First-principles data

[GW (G0W0 from PBE)] NaI in Fm-3m, at 1 GPa: computed direct gap Eg,dir = 5.705 eV; vs measured: NaI (Fm-3m) at ambient pressure: band gap 5.8 eV